First-principles data

Task: estimate the r2SCAN result for Ce3CoC4 (cerium cobalt carbide) in Immm.
Answer: cell volume per atom 15 Å³/atom